Calculated properties

We ran DFT (r2SCAN) on the (201) surface plane of CaYAlSiO6 (No. 7) and found that its surface energy σ is 1.5 J/m2.

We ran r2SCAN+rVV10 on the (111) surface plane of half-Heusler TiNiSn (spin polarization neglected) and found that its surface energy σ is 2.1 J/m2.

We ran DFT (r2SCAN) on the (11-20) surface plane of BaZn7O8 (No. 156) and found that its surface energy σ is 0.3 J/m2.

When the (201) surface plane of Cu3TeS2 (No. 12) is calculated with DFT (r2SCAN), the surface energy σ is 0.3 J/m2.